DFT results

According to r²SCAN+rVV10, single Zn atom on suspended single-layer GaSe with one V_Se in the top face (as adsorbed, bottom-side approach) has a q_Bader(Zn) of 0.03 e, a Hirshfeld spin moment of Zn of 0.00 Bohr magnetons, a net magnetic moment (spin) of 0 Bohr magnetons and a shortest Zn–Se interatomic distance of 3.68 Å.
At the r2SCAN level, one additional Zn atom in normal-density a-SiO2 (bond-switching model) (in charge state 0, mean value across supercells) (remark: the glass is a bond-switching model) shows a Bader net charge qB of Zn at the top of the migration barrier of 0.19 e, a net spin moment at the migration saddle point of 0 Bohr magnetons, a d_min(Zn–X), X = any atom, migration saddle point of 2.67 Å and an E_strain of the glass (transition state of migration) of 0.64 eV.
At the r2SCAN level, W on In's site in InGaZnO4 in P2/m (Ga and Zn ordered in rows, charge +3, on the In site with 6 O at 2.15 to 2.21 Å) shows a q_Bader(Zn) for one atom 3.6 Å from the defect center of 1.34 e.
According to r2SCAN, a N-for-O substitution in ZnO (charge state -1) has an average Bader charge of 4 Zn atoms 1.9 Å from the defect center of 1.20 e, a q_Bader(Zn) for one atom 3.2 Å from the defect center of 1.27 e, an average Bader charge of 3 O atoms 3.2 Å from the defect center of -1.28 e and an average Bader charge of 7 O atoms 3.3 Å from the defect center of -1.27 e.
According to r2SCAN, a Zn-for-Ta substitution in TaC in Fm-3m has a Zn Bader charge of 1.09 e, a Zn magnetic moment of 0.0 Bohr magnetons, an Ω_rel of -0.3 Å3 and a d_min(Zn-C) of 2.26 Å.
At the r2SCAN level, Zn migration by the vacancy mechanism in TaSi2 in P6222 (on Si's site, paired with a vacancy of Si) shows a Bader charge on Zn at the saddle point of -0.32 e, a magnetic moment of Zn at the transition state of 0.0 Bohr magnetons, a defect relaxation volume in the saddle-point configuration of 3.9 Å3, a nearest zinc-silicon distance at the transition state of 2.39 Å and a nearest zinc-tantalum distance at the transition state of 2.57 Å.
According to r²SCAN+rVV10, one Zn atom on free-standing monolayer graphene with a V2 defect singly H-terminated at all 4 rim sites (as adsorbed) has a q_Bader(Zn) of 0.03 e, a Hirshfeld spin moment of Zn of 0.00 Bohr magnetons, a net magnetic moment (spin) of 0 Bohr magnetons and a shortest Zn–C interatomic distance of 3.41 Å.
According to r2SCAN, a Zn-for-Al substitution adjacent to a N vacancy defect in AlN (charge 0, atom: Zn with 3 N at 2.02 Å, part of the defect) (remark: the vacancy's electrons may be shared out unevenly) has a Zn Bader charge q (ground state) of 0.78 e.